First-principles data

Crystal & Space group & Method & Remark & Result \\
\hline
cubic BTO & - & HISS & - & maximum zone-centre vibrational frequency of the computational cell 797.5 cm-1 \\
CsTaF$_{3}$ & #221 & HSE06 & doubtful: the cells may be in different spin or electronic states, so their differences needn't come from the stated change & maximum zone-centre vibrational frequency of the computational cell 404.2 cm-1 \\
mercuric selenide & #136 & PBEsol & - & maximum zone-centre vibrational frequency of the computational cell 181.3 cm-1 \\
B2 CoHf & #221 & MACE-MPA-0 (machine-learned potential) & - & maximum zone-centre vibrational frequency of the computational cell 144.0 cm-1 \\
In2Sb2TeS3Se2 & Pm & PET-OMat-S+D3(BJ) (machine-learned potential) & - & maximum zone-centre vibrational frequency of the computational cell 318.7 cm-1 \\
KInP$_{2}$S$_{6}$ & #44 & SevenNet-l3i5 (machine-learned potential) & - & maximum zone-centre vibrational frequency of the computational cell 599.0 cm-1; mixing enthalpy with respect to Immm InPS$_{3}$ and Immm KPS$_{3}$ -3.584 meV/atom \\
Sr$_{4}$TiSnO$_{8}$ & #12 & r2SCAN+D3(BJ)-ATM & - & maximum zone-centre vibrational frequency of the computational cell 824.5 cm-1 \\
ZrMoWO$_{8}$ & #156 & rVV10 & doubtful: it relaxed to a cell whose proportions differ from the given one's by over 8% & maximum zone-centre vibrational frequency of the computational cell 992.1 cm-1; mixing enthalpy with respect to P$\bar{3}$m1 ZrMo$_{2}$O$_{8}$ and P$\bar{3}$m1 ZrW$_{2}$O$_{8}$ 0.226 meV/atom \\
Ba$_{4}$SbCl$_{5}$ & #71 & r2SCAN & - & maximum zone-centre vibrational frequency of the computational cell 179.0 cm-1 \\
NaAgFeBr$_{4}$ & #10 & r2SCAN & - & maximum zone-centre vibrational frequency of the computational cell 194.3 cm-1; maximum site-projected spin moment 3.629 Bohr magnetons; mixing enthalpy with respect to Cmmm Ag$_{2}$FeBr$_{4}$ and Cmmm Na$_{2}$FeBr$_{4}$ 5.178 meV/atom \\
RuAu & #70 & PET-OMat-S (machine-learned potential) & - & maximum zone-centre vibrational frequency of the computational cell 199.7 cm-1 \\
GaAlTe2Se & Cc & HSE06 & - & maximum zone-centre vibrational frequency of the computational cell 395.2 cm-1; mixing enthalpy with respect to Cc GaAlSe$_{3}$ and Cc GaAlTe$_{3}$ 0.076 meV/atom \\
NaLi2S9 & Imm2 & MACE-MPA-0 (machine-learned potential) & doubtful: it relaxed to a cell whose proportions differ from the given one's by over 8% & maximum zone-centre vibrational frequency of the computational cell 478.6 cm-1 \\
CsVN$_{2}$ & #227 & N12-SX & - & maximum zone-centre vibrational frequency of the computational cell 1073 cm-1 \\
Ag$_{2}$In$_{4}$Ni$_{2}$Bi$_{3}$Sb & #5 & PBEsol & doubtful: the cells may differ in a second way, such as a distortion that only some of them made, so their differences needn't come from the stated change & maximum zone-centre vibrational frequency of the computational cell 160.9 cm-1 \\
Cd4ZnHgSe6 & P1 & HSE06 & - & maximum zone-centre vibrational frequency of the computational cell 195.1 cm-1; mixing enthalpy with respect to Cc Cd$_{2}$HgSe$_{3}$ and Cc Cd$_{2}$ZnSe$_{3}$ 2.866 meV/atom \\